Computed values

## Li$_{3}$SbS$_{4}$ (I$\bar{4}$3m)
DFT (PBEsol) results
remark: doubtful
effective mass of electrons: 1.09 mₑ

## BeZn$_{2}$S$_{2}$Se (Imm2)
DFT (PBEsol) results
calculated density: 4.262 g cm⁻³
avg. NN distance r$_{NN}$: 2.193 Å
lattice parameter a: 3.733 Å
lattice parameter b: 11.12 Å
unit cell dimension c: 5.309 Å
mean Be-site bond distance (CN = 4): 2.170 Å

## GeCTe$_{4}$ (C2)
DFT (PBE) results
ΔH$_{f}$: 0.52 eV atom⁻¹

## Ag$_{2}$Ge$_{2}$O$_{3}$ (R$\bar{3}$m), at 4.5 GPa
HSE06@PBE results
theoretical VBM–CBM gap: 2.16 eV

## TiMoSeTe3, sheet
DFT (PBEsol) results
DOS within ~0.2 eV of E$_{F}$: 0.620 states/eV per atom

## SrCo$_{2}$Ge$_{2}$ (I4/mmm), on the lattice of LaCo2Ge2
DFT (PBE) results
DOS within ~0.2 eV of E$_{F}$: 0.580 states/eV per atom

## phenacite-type Ge$_{3}$N$_{4}$, +2.4% uniaxial strain along [0001]
DFT (PBE) results
mean atomic volume: 12.9 Å³ per atom

## rhombohedral SSb2SeTe (R3m, No. 160)
PBE0 results
remark: doubtful: the step to a band edge, which was taken from another method's bands, may not hold here
theoretical VBM–CBM gap: 0.81 eV

## Ga$_{3}$P$_{2}$Sb (P3m1), -2% biaxial strain in the (0001) plane
DFT (PBEsol) results
DOS within ~0.2 eV of E$_{F}$: 0.075 states/eV per atom
E$_{strained}$ − E$_{unstrained}$: 9.588 meV/atom
half-trace of the in-plane stress tensor (compression negative): -3.278 GPa

## WMo$_{2}$Pt$_{6}$ (C2/m), -2.4% uniaxial strain along [001]
EAM (force field) results
mean atomic volume: 15.5 Å³ per atom

## ordered Ta$_{0.5}$Nb$_{0.5}$P (P3m1)
DFT (PBEsol) results
average Fermi velocity: 2.211 10⁵ m/s

## Sn2CO2 (I-4m2), at 6 GPa
DFT (PBEsol) results
lattice parameter a: 3.441 Å
unit cell dimension c: 11.37 Å
calculated density: 6.944 g cm⁻³
avg. NN distance r$_{NN}$: 2.019 Å
minimum first-shell distance around O: 1.993 Å
longest O–X distance (X = first-shell neighbor): 1.993 Å

## Sr$_{6}$SnPbO$_{2}$ (P4/mmm), P4/mmm order with 67% unlike pairs
PET-MAD-S 1.6 (machine-learned potential) results
energy per atom referenced to the Fm$\bar{3}$m atomic arrangement: -0.298 meV/atom

## HfSn$_{2}$SSe$_{5}$, freestanding sheet, +1% uniaxial strain along a shortest lattice vector, other dimensions held
PET-OMat-S (machine-learned potential) results
E$_{strained}$ − E$_{unstrained}$: 0.780 meV/atom
σ$_{2D}$ (uniaxial, tensile positive): 0.585 N/m

## HfSiTe, sheet, +0.5% biaxial strain in its plane
optB88-vdW results
remark: without LO-TO splitting
ω$_{max}$(Γ): 324 cm-1

## Co$_{3}$GeSi$_{2}$ (Cmmm)
DFT (PBEsol) results
longest Si–X distance (X = first-shell neighbor): 2.836 Å

## ZnSe (P6$_{3}$/mmc)
PBE+D3 results
ΔH$_{f}$: -0.41 eV atom⁻¹
experiment: ZnSe (F-43m): formation enthalpy = -39.9 kcal/mol

## ordered Sn$_{0.25}$Si$_{0.75}$O$_{2}$ (C2/m), -3% biaxial strain in the (010) plane
HSE06@PBE results
theoretical VBM–CBM gap: 5.86 eV

## AuBr (P4$_{2}$/ncm), +1.2% biaxial strain in the (001) plane
PBE+D3(BJ) results
remark: without LO-TO splitting
ω$_{max}$(Γ): 241 cm-1

## LaPdInO$_{4}$ (I4mm)
MACE-MPA-0 (machine-learned potential) results
mean atomic volume: 13.7 Å³ per atom

## Si$_{4}$C$_{3}$Ge (Amm2), +2.4% uniaxial strain along [010], other dimensions held
AM05 results
DOS within ~0.2 eV of E$_{F}$: 0.104 states/eV per atom

## ordered ScGa$_{0.5}$Al$_{0.5}$O$_{3}$ (P$\bar{6}$m2), at 12 GPa
DFT-LDA results
mean atomic volume: 9.9 Å³ per atom

## TiSi$_{2}$GeO$_{8}$ (P$\bar{1}$), at 4 GPa
DFT (PBEsol) results
hole conductivity effective mass (directional harmonic mean): 1.439 mₑ

## BiRuFe$_{2}$O$_{6}$ (R3)
DFT (PBEsol) results
mean atomic volume: 11.3 Å³ per atom

## NaGaOTe (R3m), at 2 GPa
DFT-LDA results
mean atomic volume: 16.7 Å³ per atom

## ordered Si$_{0.5}$Ge$_{0.5}$ (Pmma), +5.4% shear strain between [010] and [100]
GFN1-xTB (tight binding) results
E$_{strained}$ − E$_{unstrained}$: 6.471 meV/atom
τ: 1.615 GPa

## Fe$_{5}$NiTe$_{6}$ (P$\bar{3}$m1)
DFT-LDA results
remark: doubtful: it relaxed to a cell whose proportions differ from the given one's by over 8%
mean atomic volume: 16.4 Å³ per atom

## Ba$_{2}$SnTiO$_{6}$ (P4/mmm), on the lattice of Pb2SnTiO6
DFT (PBE) results
avg. NN distance r$_{NN}$: 2.161 Å
mean Ba-site bond distance (CN = 12): 2.864 Å

## SnSiO4 (Pmmm), at 5 GPa
HSE06@PBE results
theoretical VBM–CBM gap: 3.98 eV

## CaCdZnS3 (P3m1)
MACE-MPA-0 (machine-learned potential) results
bulk elastic modulus: 45 GPa

## Co$_{3}$Pt$_{2}$Ni$_{3}$ (Pm)
DFT (PBEsol) results
theoretical VBM–CBM gap: 0.00 eV

## Li$_{4}$TaBiNb$_{2}$O$_{12}$ (R3), -1.5% uniaxial strain along [0001]
optB88-vdW results
effective mass of electrons: 2.38 mₑ